Computed values

BaPdAgZn [R3m] by OFR2 => density of states within about 0.2 eV of the Fermi level 0.397 states/eV per atom, mean Fermi velocity 5.714 10⁵ m/s